Compound; Symmetry; Method; Result
B2 RuGa; Pm-3m; r2SCAN meta-GGA; "interband ε2 (0.5 eV) 30; interband ε2 (0.75 eV) 9.1; interband ε2 (1 eV) 4.1; interband ε2 (1.25 eV) 2.2; interband ε2 (1.5 eV) 1.6; interband ε2 (2 eV) 3.6"
tetragonal Zr2CoIr3Si4; P-4m2; r2SCAN meta-GGA; "interband ε2 (3 eV) 14; interband ε2 (5 eV) 8.6"